- decomposition of H2O2* into OOH* and H* over Rh(111) with MeCp preadsorbed at 1.9 × 10¹⁴ cm⁻², lateral cell area: 1.57 nm²: harmonic transition-state theory on RPBE//rev-vdW-DF2 base-10 logarithm of the forward reaction rate constant in s⁻¹ at 200 °C 8.2, base-10 logarithm of the forward reaction rate constant in s⁻¹ at 300 °C 9.0, base-10 logarithm of the forward reaction rate constant in s⁻¹ at 400 °C 9.6
- bare Ni(100), etch step SF6(g) → 2 F (each on 2 Ni) + SF4 (on 2 Ni), where the SF4 is held only through its F, with no bond from its S to the surface (SF6 breaking its S-F bond), 0.96 nm² cell: rev-vdW-DF2//r2SCAN+rVV10 (remark: not checked against measurements) E(TS) − E(adsorbed state) 0.19 eV, E_TS − E_separated reactants 0.01 eV, E_a,rev 2.61 eV, E_a,overall (largest rise from any state to a later one) 0.19 eV
- silicon-doped GaP (F-43m) with a dopant concentration of 7.7×10²⁰ atoms/cm³ (3.12% of the gallium replaced), neutral dopants arranged periodically, fixed undoped r2SCAN cell, without spin-orbit interaction: r²SCAN (remark: not checked against measurements) Fermi level relative to the conduction band minimum in the rigid-band model of the undoped host with the same number of electrons 0.215 eV, Fermi-level density of states N(E_F) for the same number of electrons in rigid host bands 6.6e+21 per eV per cm³
- monoclinic ZrO2 [P21/c], N on O's site next to N on O's site, charge -1, spin 1/2, on the O site with 4 Zr at a mean 2.21 Å and the O site with 4 Zr at a mean 2.21 Å, about Ci symmetry, nucleus: O with 3 Zr at 2.04 to 2.13 Å, 2.97 Å from the atom with the most spin, mean of 2 alike: DD-PBE0 on HSE06 geometries (remark: this charge is never the stable one) isotropic ¹⁷O hyperfine constant A_iso -3.12 MHz, ¹⁷O anisotropic HFCC A_aniso (A∥ = A_iso + 2A_aniso) -1.29 MHz, ¹⁷O quadrupole coupling constant -0.57 MHz, spin density integrated over the atom's Voronoi cell 0.006 electrons
- clean platinum (111) surface, ordered monolayer of the alcohol C10H5F17O (R-OH → RO* + ½ H2, R = 1H,1H,2H,2H-perfluorodecyl): r2SCAN+rVV10 on rev-vdW-DF2 geometries (remark: not checked against measurements; a small difference, which magnifies errors) ΔE per added molecule (2.50 → 3.00 molecules/nm², ΔE < 0 favorable) -0.7 eV, ΔE per added molecule (3.00 → 3.75 molecules/nm², ΔE < 0 favorable) -0.6 eV
- Si(111):H (1 H per top Si) after H → I exchange at 2.6 sites/nm², recoil ejection of I from the surface, individual trajectory of iodine recoiling perpendicularly outward from the very top of the slab, initial kinetic energy 4.287 eV, 1 I–Si bond to the surface, 0 K, 1.15 nm² cell: r2SCAN molecular dynamics normal kinetic energy of the I atom at 20.59 fs 3.60 eV, normal kinetic energy of the I atom at 44.79 fs 2.54 eV, normal kinetic energy of the I atom at 73.39 fs 1.58 eV, normal kinetic energy of the I atom at 108.59 fs 0.86 eV, normal kinetic energy of the I atom at 159.19 fs 0.56 eV
- rutile SnO2 [P42/mnm], Ta on Sn's site next to Zn on Sn's site, charge 0, spin 1/2, about Cs symmetry, nucleus: Ta with 6 O at 1.86 to 2.09 Å, part of the defect, 4.92 Å from the atom with the most spin: HSE (remark: transition-metal guests' couplings missed their lab check; the PAW potential made test molecules' isotropic parts too large; the isotropic part lacks core polarization; in a test radical the isotropic part was over 25% off the all-electron value) isotropic hyperfine interaction parameter for tantalum-181 0.04 MHz
- wurtzite AlN [P63mc], Zr on Al's site next to interstitial N, in its lowest form at each charge: HSE (remark: not checked against measurements) relaxation volume in charge state -2 with the Fermi level at the valence band maximum 17.6 Å^3, relaxation volume ΔV_rel of the -2 charge state, Fermi energy at the conduction band edge 3.6 Å^3, strain derivative of the defect formation energy, dE_f/dε, for biaxial tension in the (001) plane, q = -2, E_F at the VBM -676 meV/%, minimum ∂E_form/∂ε over orientations, uniaxial tension along [100] with lateral relaxation, charge state -2, Fermi level at E_v -266 meV/%, max. dE_f/dε over orientations (uniaxial stress ∥ [100], tensile ε > 0, q = -2, E_F = E_VBM) -187 meV/%
- decomposition of chemisorbed or physisorbed CCHNH2 to surface-bound CCHNH and H on Co/Si-terminated CoSi2(110): harmonic transition-state theory on rev-vdW-DF2 (remark: this method missed its lab check on barriers) base-10 logarithm of the forward reaction rate constant in s⁻¹ at 200 °C 2.5, base-10 logarithm of the forward reaction rate constant in s⁻¹ at 300 °C 4.1, base-10 logarithm of the forward reaction rate constant in s⁻¹ at 400 °C 5.2, log10 of the reverse reaction rate per site in s⁻¹ at unit coverages and 300 °C 2.5
- cubic CaF2 [Fm-3m, cubic], V_{F}, total magnetization (μB): 1 for q = 0, 0 for q = -1: HISS offset ΔQ of the potential energy curve minima for charge states 0 and -1 2.14 amu^½ Å, largest atomic displacement between the 0 and -1 charge states 0.13 Å
- the aqueous conversion of [MoO3(C7H4O3)(H2O)]²⁻ (distorted octahedral, singlet, ligand bound by 1 carboxyl O and 1 phenolic O) to [MoO3(C7H4O3)]²⁻ (trigonal bipyramidal, singlet, ligand bound by 1 carboxyl O and 1 phenolic O), balanced by liquid water; ligand, in any protonation state: salicylate: PBE0-D3(BJ)/SMD//B3LYP-D4 with no outer waters (remark: not checked against measurements) ΔG° at 25 °C -15.4 kJ/mol
- gas-phase ion-pair formation e⁻ + Hf(OMe)4(thf) → Hf(OMe)3(thf)⁺ + OCH3⁻ + e⁻, thf: tetrahydrofuran: B2GP-PLYP-D3(BJ)//ωB97X-D3(BJ) (remark: not checked against measurements) reaction threshold energy from thermochemistry at 0 K 7.44 eV
- Hf diffusion along the fcc Cu Σ3[1-10](111) STGB: RPBE (remark: the same calculation in r2SCAN missed its lab check) activation energy for migration of the Hf–vacancy pair on Cu sites along [1-10] 0.57 eV, activation energy for migration of the Hf–vacancy pair on Cu sites along [11-2] 0.57 eV
- gaseous Hf(NH2), name: amidohafnium: binary-encounter-Bethe (BEB) theory on Hartree-Fock orbitals with an ωB97M-V threshold (remark: not checked against measurements; its ionization threshold is unsure) electron-impact ionization rate constant (Maxwellian EEDF, T_e = 2 eV) 2.8e-15 m³/s, electron-impact ionization rate constant (Maxwellian EEDF, T_e = 3 eV) 1.1e-14 m³/s, electron-impact ionization rate constant (Maxwellian EEDF, T_e = 5 eV) 3.8e-14 m³/s
- a-InGaZnO4 obtained at a quenching rate of 270 K ps⁻¹, O atom (bonded to 2 Ga and 1 Zn; 2.05 Å from the defect) at interstitial H (charge +1; as a hydroxyl; nearest metals Zn at 2.6 Å, In at 2.6 Å, In at 2.7 Å, Zn at 2.9 Å and Ga at 3.2 Å): r²SCAN (remark: not checked against measurements; a learned potential made the glass; includes a lasting rearrangement of the glass; without the cell's charged background, about 0.2 eV higher per unit of positive charge; with the core hole its sign may differ) initial-state contribution to the O 1s binding energy shift from the average over O atoms in the defect-free film 0.58 eV, initial-state O 1s core-level binding energy shift relative to the same atom in the defect-free structure 0.32 eV
- chromium-doped GaN, hexagonal BN-like polymorph with planarity enforced, 25% cation-site doping, 0 GPa, Ga36Cr12N48 quasirandom supercell, single configuration: r2SCAN+rVV10 (remark: not checked against measurements; a structure has almost no gap, so the k-mesh may be too coarse; an electronic state is unsure) ΔE vs. wurtzite (B4) 270.7 meV per formula unit
- reaction Al(CH3CH(CH2)CH3)2(acac)* → Al(CH3CH(CH2)CH3)2* + acac* on Al/Cu-terminated θ-CuAl2(101), acac: acetylacetonate: rev-vdW-DF2 (remark: this method puts whole depositions too far uphill) Δ_rE for separately adsorbed species 0.07 eV
- the reaction Ru(EtCp)(dmpd)* → Ru(dmpd)* + (EtCp)* on Ru(10-15) precovered with 1.2 dmpd per nm², 1.69 nm² cell, dmpd: 2,4-dimethylpentadienyl: rev-vdW-DF2 (remark: this method missed its lab check on clean surfaces' barriers; the barrier may be far too high, as the path may not begin at the reactant's lowest pose; the clean surface's value is doubtful; it binds differently on the clean surface) coverage-induced shift of the transition-state energy from its clean-surface value, both relative to the gas phase 2.58 eV
- α-cristobalite SiO2(101) surface with 4.9 single silanol groups per nm², C atom (in C8H13HfO; bonded to H, 2 C and Hf; one of 4 alike) of the adsorbed product of the step O-H* + Hf(MeCp)2Me(OMe) → O-Hf(MeCp)Me(OMe)* + MeCpH, adsorbate coverage of 0.61 per nm²: HSE06 ΔSCF on r2SCAN+rVV10 geometries (remark: not checked against measurements; the product may have lower forms) core-level C 1s binding-energy shift (relative to C bonded to H, 2 C and Hf in gaseous Hf(MeCp)2Me(OMe), a mean over 4 such atoms) 0.32 eV
- vitreous Al2O3, one triplet O2 molecule, saddle-point configuration at the limiting constriction of one cell, centered 1.27 Å from the nearest atom of the unperturbed glass matrix, minimum contact distance 2.14 Å (O to O): r2SCAN+rVV10 (remark: a learned potential made the glass; bonds of the glass change; the search can miss sites where the gas takes an electron or reacts; for the intact gas, which may also react with the glass; the gas only turns or shifts at the saddle; the gas is partly an ion, which semilocal DFT favours; the barrier is only a lower bound for its path; a lower path may be missing) molecular Bader charge -0.34 e, spin population on the molecule normalised to that of the free molecule 0.85, intramolecular bond length 1.260 Å, maximum atomic displacement of the glass 2.51 Å, glass deformation energy E_def 4.09 eV, ΔE_strain remaining in the host after gas removal 2.63 eV
- HfZrO4 [Pc, monoclinic], W_{Hf}–H_{i} pair, polar orthorhombic phase, Hf and Zr in alternate (001) planes, charge -2, spin 1/2, about C1 symmetry, nucleus: Zr with 7 O at 2.03 to 2.35 Å, 3.76 Å from the atom with the most spin: HSE (remark: hardly checked against measurements for such a metal; the isotropic part lacks core polarization) ⁹¹Zr dipolar hyperfine term T (A∥ = a_iso + 2T) -0.68 MHz
- tetragonal GaAlSb2 [P-4m2, tetragonal], Hf_{Al}, alloy with ordered site occupancies: r2SCAN+rVV10 with HSE06 band edges (remark: spin-orbit coupling matters here, and is left out; less sure for a partly filled d or f shell; this method missed its lab check) charge-state transition level (0/+) referenced to the VBM 0.83 eV, charge-state transition level (0/+) under the CBM 0.26 eV
- [Sn(C6H4O2)2]²⁻ in aqueous solution, distorted seesaw, singlet, ligand bound by 4 phenolic O; ligand, in any protonation state: catecholate: ωB97M-V/SMD//B3LYP-D4 with no outer waters lowest Wiberg bond order from Sn to the ligand's phenolic O 0.37, highest Wiberg bond order from Sn to the ligand's phenolic O 0.47
- tetragonal HfSiO4 [I41/amd, tetragonal], Al_{Si}–Si_{Hf} pair, charge -2, C1 symmetry, local vibrational mode: the highest of 2, in a phonon gap: r²SCAN mode kinetic energy fraction on O at 1.73 Å from the defect's Al 0.36, mode kinetic energy fraction on O at 1.72 Å from the defect's Al 0.27, fraction of the mode's kinetic energy localized on the defect's Al atom 0.21, angle of the mode eigenvector to the crystallographic c axis at the defect's aluminum atom 89 deg
- Zn5 cluster adsorbed on clean TiC(100), most stable 3D or vertical isomer: r2SCAN+rVV10 closest Zn···Zn contact within the cluster 2.41 Å, shortest adsorbate–C(surface) distance 1.99 Å, total Bader charge of the cluster 0.73 e, m_s of the cluster (Hirshfeld, net) 0.6 μB, E_adh, frozen free-cluster reference (positive = bound) 5.70 eV
- pristine TiN (100) facet, surface Ti atom (bonded to H and 5 N; level with the adsorbate-free surface's top heavy atom) beside reacted BuPO3H2 (split into C4H10O3P (on Ti) and H (on Ti)), adsorbate coverage of 0.56 per nm²: PBEsol ΔSCF on r2SCAN+rVV10 geometries (remark: its lab check passed, but had no case like this; other products may be lower) ΔE_B(Ti 2p3/2) relative to the substrate line 0.11 eV
- model 2 of the a-SiO2/a-InGaZnO4 interface with a nearby O vacancy and added N, at a depth of 2.3 Å in amorphous InGaZnO4 from interface 1: HISS (remark: one site in one model; a metastable level in HSE06; the glass itself may hold the carrier; the defect moves or rebonds away from this site; a nearby site is lower; a lower state of another sort isn't counted; includes a wider rearrangement of the stack; an unsure charge correction; the same calculation in HSE06 missed its lab check) ε(+5/+4) − E_VBM, a-InGaZnO4 2.90 eV
- tetragonal TiAlN2 [I41/amd, tetragonal], C bound to the Al vacancy, C coordinated to 1 N, host N in off-lattice positions: PBEsol on rescaled r2SCAN geometries (remark: not checked against measurements; a site further from the vacancy may bind it more; the lone vacancy reconstructs, with one Ti atom moved from its own site to a site of Al) binding energy E_b between the vacancy and the C interstitial (zero-point vibrations omitted, positive if binding is favourable) 0.13 eV, energy released when the vacancy captures an interstitial C atom (positive if exothermic, with r²SCAN zero-point correction) 0.14 eV
- AlAs [F-43m], under a constant hydrostatic tension of 2 GPa: GGA-PBEsol unit-cell parameter a 5.731 Å [experiment: AlAs (cubic, F-43m) at ambient pressure: a = 5.66 Å (single crystal, 300 K)]
- a free-standing (001) film of 6 cation layers cut from antipolar orthorhombic (Pbca) Hf0.5Zr0.5O2, indexed on a 10.0 × 5.2 × 5.1 Å cell, Hf and Zr in alternate planes, bare, doped with 1 Ge for Hf per 53 Å² cell, dopants in the second cation layer: r2SCAN+rVV10 (remark: this method missed its lab check) energy change on moving Ge from the film's middle to the site, negative if favorable -0.683 eV per Ge
- aqueous cleavage of the Zn-O bond of Zn(OH)(H2O)2-OSn(OH)3 (a cluster model of an oxide of In, Ga, Zn or Sn, such as IGZO or ITO) by F⁻, extra explicit waters: 3, etchant: 1 M, path: new group binds to the metal first: PBE0-D3(BJ)/SMD//B3LYP-D4 (remark: this method missed its lab check; includes the metal's uptake of water; the metal may hold too few waters; forms with a further bridge, which can be much lower, were left out) ΔG_RC relative to isolated reactants (T = 25 °C) -72.2 kJ/mol, free energy of the Zn–F bond-forming transition state TS1 relative to the isolated reactants at 25 °C -55.8 kJ/mol
- Al3Ti [I4/mmm], interstitial C next to a vacancy of Ti, D022 structure: PBEsol + defect scattering theory (remark: not checked against measurements; probably only metastable against splitting into two defects) direction-averaged residual resistivity per atomic percent in the dilute limit 35.3 μΩ cm per at.%